Simulation summary

Crystal & Symmetry & Functional & Result \\
\hline
Zr2TiO6 (zirconium titanium oxide) & P21/c & r²SCAN & density 5.39 g/cm³; energy above competing phases 36 meV/atom; cohesive energy 7.25 eV/atom \\
intermetallic Ti2Mn2CoSn & P-3m1 & r²SCAN & volume 14.9 Å³ per atom \\
intermetallic Ta4Mn5CoAl2(311) surface & Amm2 & r²SCAN & surface energy 2.61 J/m² \\
TiRu3B2 & P-62m & r²SCAN & calculated band gap 0.00 eV \\
Rb3AsSe4 & Pnma & HSE & formation energy -0.93 eV per atom \\
CoBrCl & I212121 & r²SCAN+U & bulk modulus 9 GPa \\
intermetallic MnPd2 & P-3m1 & r²SCAN & shear modulus 55 GPa; Young's modulus 147 GPa \\
Bi2SbSe5 & C2/m & r²SCAN+rVV10 & magnetic moment 0.00 μB per atom \\